Simulation summary

transition state of the gas-phase protolysis Rh(MeCp)(chd) + HI → Rh(chd)I + MeCpH, singlet path; MeCpH: 1-methylcyclopentadiene, chd: 1,3-cyclohexadiene
functional: ωB97X-D3(BJ)
Rh-C distance (breaking bond): 2.22 Å
Rh-C Mayer bond order (breaking bond): 1.75
H-I distance (breaking bond): 2.09 Å
H-I Mayer bond order (breaking bond): 0.46
Rh-I distance (forming bond): 3.85 Å
Rh-I Mayer bond order (forming bond): 0.06